{"compound": "AgCuHgSnSe4", "space_group": "Aem2", "method": "MS0", "density of states within about 0.4 eV of the Fermi level [states/eV per atom]": 0.227}